Formula & Symmetry & System & Theory & ΔE (magnetically ordered → spin-disordered) [meV per spin] & Local magnetic moment size in the magnetically disordered state relative to the ordered state [%] & Change in pressure from ordered to disordered local moments [GPa] \\
\hline
Co2MnGe & No. 225 & transition: Curie & GGA-PBE & 135 & 89 & 0.9 \\